crystal & symmetry & case & method & remark & result \\
\hline
Ni$_{4}$Mn$_{3}$MgLi$_{8}$ & P$\bar{4}$3m & - & GGA-PBE & - & lattice parameter a 5.977 Å \\
Na4Cr3Fe3O12 & F222 & - & PBE+U & - & volume per atom 11.0 Å³/atom \\
WGeSi & I4mm & +1.5% biaxial strain in the (001) plane & GGA-PBE & - & volume per atom 14.9 Å³/atom \\
ZnInH$_{3}$ & Pm$\bar{3}$m & - & GGA-PBEsol & doubtful: the cell is unstable against strain in DFT & elastic stiffness c11 35.63 GPa; elastic stiffness c12 68.73 GPa; elastic stiffness c44 30.54 GPa \\
AlZr$_{2}$Hf & Fm$\bar{3}$m & - & GGA-PBE & - & ΔH$_{f}$ -0.10 eV/atom \\
GaCo$_{5}$Y$_{3}$Eu$_{2}$ & Cmcm & - & PBE+U & - & lattice parameter a 4.142 Å; b 10.75 Å; c-axis length 20.57 Å \\
Ca2SrP2O8 & R-3m & +3.6% uniaxial strain along [0001], other dimensions held & PET-OMAD-S (machine-learned potential) & - & strain energy 9.016 meV/atom; stress along the uniaxial loading direction (positive for tension) 6.344 GPa \\
Ga$_{2}$InP$_{3}$ & Cmc2$_{1}$ & +1% [100] uniaxial strain & GGA-PBE & - & conduction-band effective mass 0.08 m_0 \\